| Compound | Space group | System | Theory | Density of states within about 0.2 eV of the Fermi level [states/eV per atom] | Mean Fermi velocity [10⁵ m/s] | Energy relative to the unstrained cell [meV/atom] | Uniaxial stress, positive in tension [GPa] |
|---|---|---|---|---|---|---|---|
| WPt2 | Immm | uniaxial strain ∥ [100]: -2.25%, transverse dimensions constant | r²SCAN | 0.518 | 6.093 | 13.53 | -13.48 |